{"formula": "HoZrSb", "sg": "I4/mmm", "case": "(001) surface", "xc": "PET-MAD (on structures that it relaxed, not DFT)", "energy barrier for dissociating gaseous NH3 on the surface from a machine learning force field (MLFF), with structures optimised by the same model [eV]": 0.31, "dissociation barrier of adsorbed NH3 (MLIP, on MLIP-relaxed structures) [eV]": 1.30}
{"formula": "LuRh", "sg": "Pm-3m", "xc": "r2SCAN+rVV10", "calculated E_gap [eV]": 0.0}
{"formula": "tetragonal Mo5Si3", "sg": "I4/mcm", "xc": "r2SCAN+rVV10", "net spin moment [Bohr magnetons per atom]": 0.0}
{"formula": "YFeCoSi2", "sg": "I-4m2", "xc": "DFT (r2SCAN)", "net spin moment [Bohr magnetons per atom]": 0.0}
{"formula": "TcPd9CAs", "sg": "Pmmm", "xc": "DFT (r2SCAN)", "net spin moment [Bohr magnetons per atom]": 0.0}
{"formula": "LuHfPt2", "sg": "Pmmn", "xc": "r2SCAN+rVV10", "net spin moment [Bohr magnetons per atom]": 0.0}
{"formula": "LaMg3P3", "sg": "P63/mmc", "xc": "DFT-PBEsol", "ρ [g/cm^3]": 3.13}
{"formula": "complex of a 4-fold coordinated vacancy with neighboring La and Sr atoms in HfO2 for Δμ(O) = −1 eV", "xc": "VASP (HSE06 single points, Freysoldt)", "remark": "Fermi level 2 eV below the conduction edge", "energy cost of forming the defect [eV]": 3.36}